We ran r²SCAN on Mg→Al substitution (Mg in place of Al) at the Σ3 (112)[1-10] symmetric tilt GB in CsCl-structure RuAl (solute coverage of one atom per 0.87 nm²) (remark: not checked against measurements; the host has moments that may be an artifact) and found that its Rice-Wang change in cleavage work per impurity atom (negative when embrittling), impurity at its minimum-energy site on either cleaved surface is -0.83 eV, its change in the Griffith work of interfacial separation due to the solute (most stable site on either fracture surface) is -0.15 J/m² and its FS segregation energy of the solute from a substitutional site in bulk RuAl, minimum-energy site on either fracture surface (negative = bound) is -1.17 eV.

We ran r2SCAN+rVV10//rev-vdW-DF2 on the reaction Mo((CH3)3CN)2(N(CH3)2)* → Mo((CH3)3CN)2* + N(CH3)2* on Si-terminated tetragonal MoSi2(112) (remark: the same calculation in rev-vdW-DF2 missed its lab check; the barrier may be too low, as DFT didn't follow the whole path) and found that its Ea from the adsorbed reactant is 0.49 eV.

When the formation of SiOC(CH3)(CHC(CH3)(O))* and CH3* from Si(CH3)(OC(CH3)(CHC(CH3)(O)))* on the (111) surface of iridium is calculated with r2SCAN+rVV10//rev-vdW-DF2 (remark: the same calculation in rev-vdW-DF2 missed its lab check), the Ea from the adsorbed reactant is 1.11 eV.

We ran r2SCAN on HSE06 geometries on the C_Si-Pt_Si associate in diamond cubic Si (Fd-3m, no. 227) (charge -1, spin 1/2, about Cs symmetry, nucleus: Si with 4 Si at 2.35 to 2.37 Å, 5.96 Å from the atom with the most spin, mean of 2 alike) (remark: the isotropic part lacks core polarization) and found that its isotropic hyperfine interaction with the ²⁹Si nucleus is -27.2 MHz and its ²⁹Si anisotropic HFCC A_aniso (A∥ = A_iso + 2A_aniso) is -2.06 MHz.

We ran HSE06 on r2SCAN geometries on an O atom (bonded to 1 In, 1 Ga and 1 Zn; 2.82 Å from the defect) at an O vacancy holding one H (charge +1; as H on metal; the missing O was bonded to 3 In; nearest metals In at 2.1 Å, In at 2.1 Å, In at 2.2 Å, Zn at 2.9 Å and Ga at 3.4 Å) in a-InGaZnO4 (cooling rate 3 K/ps) (remark: such values missed their lab check; a learned potential made the glass) and found that its ¹⁷O C_Q is 5.52 MHz.

We ran PBEsol on r2SCAN geometries on the intrinsic stacking fault on (111) in Ru (Fm-3m) (under 3% tensile strain along the plane's normal, counting the work against that constant stress) (remark: not checked against measurements) and found that its fault energy per unit area is -411 mJ/m².

When an interstitial H2 in amorphous InGaZnO_x (In:Ga:Zn = 3:2:1) (mean of void-adjacent sites) is calculated with r2SCAN + transition-state theory (remark: a learned potential made the glass; not checked against measurements), the log10 rate constant (s⁻¹) for the lowest-barrier conversion of H2 into one metal-bound H and a hydroxyl, q = 0, T = 100 °C is 5.4, the log10 rate constant (s⁻¹) for the lowest-barrier conversion of H2 into one metal-bound H and a hydroxyl, q = 0, T = 250 °C is 7.3 and the log10 rate constant (s⁻¹) for the lowest-barrier conversion of H2 into one metal-bound H and a hydroxyl, q = 0, T = 400 °C is 8.4.

When C on Al's site in α-Al2O3 (R-3c) (charge +3, spin 1, about C1 symmetry, nucleus: O with 4 Al at 1.88 to 2.05 Å, 2.41 Å from the atom with the most spin) is calculated with HSE, the smallest-magnitude principal value of the ¹⁷O hyperfine tensor is 2.01 MHz, the principal component of A(¹⁷O) with the second-largest magnitude is 2.20 MHz, the ¹⁷O A-tensor eigenvalue of largest magnitude is -49.3 MHz and the core-polarization contribution to the ¹⁷O isotropic hyperfine coupling constant is 14.3 MHz.

When the gas-phase protolysis Rh(cod)Cp + CH3OH → Rh(CH3O)(cod) + CpH (cod: 1,5-cyclooctadiene) is calculated with transition-state theory with Eckart tunneling on ωB97M-V//ωB97X-D3(BJ) (remark: this method missed its lab check on rates), the log₁₀[k∞(100 °C)/(cm³ molec⁻¹ s⁻¹)] is -31.9, the log₁₀[k∞(200 °C)/(cm³ molec⁻¹ s⁻¹)] is -28.0, the log₁₀[k∞(300 °C)/(cm³ molec⁻¹ s⁻¹)] is -25.7 and the log₁₀[k∞(400 °C)/(cm³ molec⁻¹ s⁻¹)] is -24.0.

When a Zn atom (bonded to 4 O; 3.53 Å from the defect) at an O vacancy holding one H (charge +1; as H on metal; the missing O was bonded to 1 In, 1 Ga and 1 Zn; nearest metals Ga at 1.8 Å, In at 2.3 Å, Zn at 2.6 Å, Ga at 3.3 Å and Zn at 3.5 Å) in amorphous In-Ga-Zn-O (In:Ga:Zn = 2:1:1) is calculated with r²SCAN (remark: not checked against measurements; a learned potential made the glass; without the cell's charged background, about 0.2 eV higher per unit of positive charge; with the core hole its sign may differ), the Zn 1s BE shift (initial state only) vs. mean Zn BE of the defect-free film is 0.00 eV and the Zn 1s binding energy shift in the initial-state approximation, relative to the same atom without the defect is 0.11 eV.

When the gas-phase dissociative ionization e⁻ + CH2FCF2 → C2HF3 + H⁺ + 2 e⁻ (parent molecule: 1,1,2-trifluoroethyl radical) is calculated with PBE0-D3(BJ)//ωB97X-D3(BJ) (remark: not checked against measurements), the minimum energy thermochemically required for the reaction at 0 K is 15.52 eV.

When the reaction GeH3SiH3(g) + H* → GeH3* + SiH4(g) (exchange with a surface group; the molecule's Ge atom gives one of its own H atoms to the leaving group, and takes the surface's) at a surface Ge atom next to Ge on 2×1-reconstructed silicon (001) surface passivated with hydrogen (periodic cell with a 2.36 nm² cross section) is calculated with transition-state theory on HSE06-D3(BJ)//r2SCAN+rVV10 with a CCSD(T) cluster correction (remark: not checked against measurements), the log10 of the reaction rate per free site (s⁻¹) from the gas phase at 1 Torr and 400 °C is -7.1, the log10 of the reaction rate per free site (s⁻¹) from the gas phase at 1 Torr and 600 °C is -4.8, the log10 of the reaction rate per free site (s⁻¹) from the gas phase at 1 Torr and 800 °C is -3.3, the log10 of the reaction rate per free site (s⁻¹) from the gas phase at 1 Torr and 1000 °C is -2.2, the lg(k/s⁻¹) for passage over the barrier from the adsorbed state at 400 °C is 0.7 and the lg(k/s⁻¹) for passage over the barrier from the adsorbed state at 600 °C is 3.7.

We ran HSE on the Va_Hf-Va_O associate in HfZrO4 (Pc, no. 7) (atomically ordered alloy, global-minimum geometry for each charge state q) (remark: not checked against measurements) and found that its trace of the relaxation volume tensor for q = -3, EF at the VBM is 7.2 Å3 and its charge-state -3 relaxation volume, Fermi level pinned to the conduction band edge is 2.0 Å3.

When the gas-phase dissociation Ti(SiH3)Cl3⁺ (rearranged) → TiCl3 + SiH3⁺ is calculated with ωB97M-V//ωB97X-D3(BJ) (remark: not checked against measurements), the dissociation energy at 0 K is 1.93 eV.

We ran r²SCAN on an isolated [110] nanowire with a diameter of 0.42 nm, made of CoSi (P2_13, no. 198) (8-atom Co4Si4 repeat unit) (remark: partly reconstructed from the ideal cut; magnetic here, unlike the bulk, perhaps spuriously) and found that its mean bond-length relaxation (d_relaxed − d_ideal)/d_ideal from the ideal cut is 0.7 % and its maximum internuclear distance across the wire is 3.2 Å.

When the band of the symmetric N-C stretch of CH3 bonded to N (mixed with the rock of CH3 bonded to N; one mode per cell) at the reacting site after the step O-H* + Mo(NtBu)2(NMe2)2 → O-Mo(NtBu)2(NMe2)* + HNMe2 on low-cristobalite SiO2(101) (single-silanol coverage: 4.9 nm⁻²) (lateral cell size 1.6 nm²) is calculated with r2SCAN+rVV10 (remark: the product may have lower forms), the average interatomic distance in the bonds that stretch is 1.454 Å, the k∥ (Cartesian, interatomic, along the bond) is 19.6 eV/Å² and the relative weight of the specified vibration in the band is 46 %.

When Fe_B in BN (F-43m, no. 216) (charge state +1, free-carrier scattering neglected, defect concentration 1 × 10²⁰ cm⁻³) is calculated with HSE06 (partly with r2SCAN force constants) + T-matrix and Boltzmann transport (remark: the same calculation in r2SCAN missed its lab check on dopants that give free carriers; the defect's scattering is probably a little low; from a small supercell, whose images affect the defect strongly), the κ_lat at room temperature with boundary scattering (L = 20 nm) is 58.4 W/m-K, the κ_lat at room temperature with boundary scattering (L = 100 nm) is 143 W/m-K and the κ_lat at room temperature with boundary scattering (L = 1000 nm) is 251 W/m-K.

We ran CCSD(T)//ωB97X-D3(BJ) on the gas-phase ion-pair formation e⁻ + TeCl(OiPr) → Te(OiPr)⁺ + Cl⁻ + e⁻ (remark: not checked against measurements) and found that its minimum energy thermochemically required for the reaction at 0 K is 7.25 eV.

When the gas-phase dissociation CH2NHMe → MeN=CH2 + H (parent molecule: methylaminomethyl radical) is calculated with PBE0-D3(BJ)//ωB97X-D3(BJ) (remark: not checked against measurements), the 0 K bond dissociation energy is 1.61 eV.

We ran r2SCAN on HSE06 geometries on B on Ga's site next to interstitial N in wurtzite GaN (P63mc) (charge +1, spin 1, about Cs symmetry, nucleus: B with 4 N at 1.60 to 1.65 Å, part of the defect, 1.61 Å from the atom with the most spin) and found that its nuclear quadrupole coupling constant of ¹¹B is 0.98 MHz and its spin-up minus spin-down electron count in the atom's Voronoi cell is 0.054 electrons.

We ran rev-vdW-DF2 on N2/W(110) (remark: this method missed its lab check on binding energies) and found that its free energy of adsorption with harmonic vibrational contributions at 200 °C and 10 Pa is -0.55 eV, its free energy of adsorption with harmonic vibrational contributions at 300 °C and 10 Pa is -0.30 eV and its free energy of adsorption with harmonic vibrational contributions at 400 °C and 10 Pa is -0.06 eV.

We ran r²SCAN on Pd migration by the vacancy mechanism in Rh (Fm-3m) (path: the lowest for long-range travel, on Rh's site, paired with a vacancy of Rh) and found that its migration energy is 1.87 eV.

When an O-vacancy defect with NH added, near the a-Al2O3/a-InGaZnO4 heterointerface (1.5 Å deep in a-InGaZnO4, measured from interface 1) is calculated with r²SCAN (remark: one site in one model; the carrier is trapped on other atoms nearby; not checked against measurements), the NH-radical binding energy (bound if >0), q = +1 before and after binding is 3.27 eV and the NH-radical binding energy (bound if >0), q = 0 before and after binding is 4.65 eV.

When the reaction SiMe3Cl → SiMe3* + Cl* (SiMe3Cl = chlorotrimethylsilane) on clean Mo(110) surface (lateral cell area: 1.12 nm²) is calculated with r2SCAN+rVV10, the Bader net atomic charge of the reacting Mo at the saddle point is 0.07 e, the Bader net atomic charge of the reacting Si at the saddle point is 2.70 e and the Bader net atomic charge of the reacting Cl at the saddle point is -0.77 e.